Computed values

* silanol-terminated SiO2 (α-cristobalite, (101) face) with 4.9 single ≡Si–OH sites per nm², C atom (in C3H9Al; bonded to 3 H and Al; C-Al 1.96 Å; one of 2 alike) of the adsorbed product of the step O-SiMe3* + Al2Me6 → O-Al2Me5* + SiMe4 (earlier: SiMe3(NMe2) binds at O-H and loses NMe2 as HNMe2), coverage 0.61 per nm²: HSE06 ΔSCF on r2SCAN+rVV10 geometries (remark: its lab check passed, but had no case like this; the product may have lower forms) core-level C 1s binding energy (from the vacuum level of the adsorbate-free surface, calibrated to one measured line) 289.06 eV
* the reaction HCl* → Cl* + H* on Si-terminated TaSi2(10-12): rev-vdW-DF2 Cl-H distance in the transition state (breaking bond) 1.39 Å, magnitude of the transition state's imaginary frequency (rigid slab) 51 cm-1, net Bader charge on the adsorbate in the transition state -0.18 e, zero-point correction to the forward barrier -0.03 eV
* C [Fd-3m], As on C's site next to a vacancy of C, charge +1, spin 1, about D3d symmetry, nucleus: As with 6 C at 2.02 Å, part of the defect, 2.02 Å from the atom with the most spin: DD-PBE0 on HSE06 geometries quadrupole coupling eQVzz/h of ⁷⁵As 57.2 MHz, net spin on the atom (in its Voronoi cell) -0.011 electrons
* a-In-Ga-O (cation ratio In:Ga = 1:1), In atom (with a share of the trapped electrons; neighbours O at 2.07, 2.13, 2.20 and 2.22 Å; nearest metal Ga at 2.99 Å; 1.97 Å from the defect) at an O vacancy (charge 0; the missing O was bonded to 3 In; nearest metals In at 1.8 Å, In at 2.0 Å, In at 2.0 Å, Ga at 3.2 Å and In at 3.6 Å): LAK ΔSCF on r2SCAN geometries (remark: not checked against measurements; a learned potential made the glass) core-level In 3d binding-energy shift (relative to its element's mean in the defect-free film) 0.18 eV
* amorphous 5:1:6 indium-gallium-zinc oxide, Zn atom (neighbours O at 1.94, 1.96, 1.98 and 2.06 Å; nearest metal Zn at 2.92 Å; 2.43 Å from the defect) at interstitial H (charge +1; as a hydroxyl; nearest metals Zn at 2.4 Å, Zn at 2.5 Å, In at 2.5 Å, Zn at 2.5 Å and Ga at 2.6 Å): HSE06 ΔSCF on r2SCAN geometries (remark: not checked against measurements; a learned potential made the glass; without the cell's charged background, about 0.2 eV higher per unit of positive charge) core-level Zn 2p binding-energy shift (relative to its element's mean in the defect-free film) 0.43 eV
* gas-phase negative ion formation via e⁻ + RuO2F → RuO2⁻ + F: CCSD(T)//ωB97X-D3(BJ) (remark: not checked against measurements; some of this molecule's thresholds have a large triples correction) thermochemical threshold energy at 0 K 1.86 eV
* isolated neutral He–Pt atom pair, lowest electronic state found, head-on collision, by centre-of-mass energy: scalar-relativistic LDA (remark: not checked against measurements) distance of closest approach (at 300 eV) 0.4746 Å, distance of closest approach (at 1000 eV) 0.3027 Å, distance of closest approach (at 3000 eV) 0.1854 Å
* MoO2Br2* + B* → MoO2Br* + BBr* step on the (111) surface of Mo: optB88-vdW//rev-vdW-DF2 (remark: the same calculation in rev-vdW-DF2 missed its lab check; only an estimate, as no saddle converged; a reactant or product has no intact minimum) activation barrier from the separately adsorbed reactants 0.88 eV
* the gas-phase dissociation IrH(CO)3⁺ → IrH(CO)2⁺ + CO: ωB97M-V//ωB97X-D3(BJ) (remark: not checked against measurements) dissociation energy at 0 K 1.52 eV
* amorphous 2:1:2 indium-gallium-zinc oxide, Ga atom (bonded to 4 O; 3.60 Å from the defect) at an O vacancy holding one H (charge +1; as H on metal; the missing O was bonded to 1 In, 1 Ga and 1 Zn; nearest metals Ga at 1.6 Å, Zn at 2.0 Å, In at 2.4 Å, Zn at 3.5 Å and Zn at 3.7 Å): DFT (r2SCAN) (remark: not checked against measurements; a learned potential made the glass; without the cell's charged background, about 0.2 eV higher per unit of positive charge; with the core hole its sign may differ) initial-state Ga 1s binding-energy shift (relative to its element's mean in the defect-free film) 0.33 eV, initial-state Ga 1s binding-energy shift (relative to the same atom without the defect) 0.27 eV
* 3C-silicon carbide, (N_C + B_C) complex, in its lowest form at each charge: hybrid DFT (HSE06) (remark: not checked against measurements) transition level above the valence band top at a hydrostatic volume change of -1.5% (+1/0) 0.302 eV, transition level above the valence band top at a hydrostatic volume change of +1.5% (+1/0) 0.289 eV, transition level above the valence band top at -2% biaxial strain in the (001) plane in the most favourable orientation (+1/0) 0.327 eV, transition level above the valence band top at +2% biaxial strain in the (001) plane in the most favourable orientation (+1/0) 0.210 eV, transition level above the valence band top at -1% strain under uniaxial stress along [110] in the most favourable orientation (+1/0) 0.299 eV, transition level above the valence band top at +1% strain under uniaxial stress along [110] in the most favourable orientation (+1/0) 0.272 eV
* t-Hf0.5Zr0.5O2 (space group P42/nmc) co-doped with 6.25% La and 3.12% Si on cation sites plus 1.56% compensating V_O per O site, stress-free, one quasi-random Zr15Hf14La2SiO63 cell: r2SCAN+rVV10 effective coordination number of Si 4.0, mean bond length of Si 1.668 Å, effective coordination number of O 3.2, mean bond length of O 2.119 Å
* isolated neutral Br–Ru atom pair, lowest electronic state found, relative to the separate atoms: scalar-relativistic PBE0 (remark: not checked against measurements) interaction energy (0.3 Å apart) 9516.3 eV, interaction energy (0.35 Å apart) 6357.1 eV, interaction energy (0.4 Å apart) 4466.0 eV, interaction energy (0.45 Å apart) 3221.5 eV, interaction energy (0.5 Å apart) 2292.9 eV, interaction energy (0.6 Å apart) 1239.2 eV
* amorphous 1:3:6 indium-gallium-zinc oxide, Zn atom (bonded to 5 O; to 4 O without the defect; 3.86 Å from the defect) at an O vacancy holding one H (charge -1; as H on metal; the missing O was bonded to 2 Ga and 2 Zn; nearest metals Ga at 1.8 Å, Ga at 2.2 Å, Zn at 2.4 Å, Zn at 2.6 Å and Zn at 2.9 Å): HSE06 on r2SCAN geometries (remark: such values missed their lab check; a learned potential made the glass; metals trap two of the electrons, and in HSE06 such forms are almost never as stable as charge +1) quadrupole coupling C_Q of ⁶⁷Zn 19.1 MHz
* gas-phase EI fragmentation pathway GeOF2 + e⁻ → GeOF + F⁺ + 2e⁻: ωB97M-V//ωB97X-D3(BJ) (remark: not checked against measurements) thermochemical threshold energy at 0 K 21.86 eV
* amorphous HfO2 with 6.7 OH per 100 Å² of surface, reaction O-H* + HfCpCl3 → O-Hf(C5H5)Cl2* + HCl (HfCpCl3 = trichloro(cyclopentadienyl)hafnium) at a full inhibitor layer of bis(dimethylamino)dimethylsilane (bound by SiMe2(NMe2)2 + H* → SiC4H12N* + C2H7N; 1.7 per nm²), less one molecule per cell,, 1.19 nm² cell: ωB97M-V//r2SCAN+rVV10 (remark: not checked against measurements; one patch of a glass that a learned potential made; the separated products may be too high) reaction energy (from the separated reactants to the separated products) -0.75 eV